Calculated properties

At the PBEsol ΔSCF on HSE06 geometries level, an Al atom (bonded to 2 O at 1.79 to 1.94 Å and 2 N at 1.87 to 1.89 Å; 2.0 Å from the defect's centre; 0.8 Å into the Al0.25Ga0.75N from the interface at the Ga face (0001) of Al0.25Ga0.75N) at an N vacancy (charge +3; 1.5 Å into the Al0.25Ga0.75N from the interface at the Ga face (0001) of Al0.25Ga0.75N) in a stack of Al2O3 on (0001) Al0.25Ga0.75N (remark: atoms' shifts narrowly missed their lab check; one small model of the interface; the glass has partly ordered; includes a wider rearrangement of the stack; atoms move off their sites; the frozen core made Al's shifts 12% off in test molecules) shows a core-hole relaxation part of the Al 2p chemical shift with respect to the mean line inside the defect-free Al0.25Ga0.75N of 0.25 eV.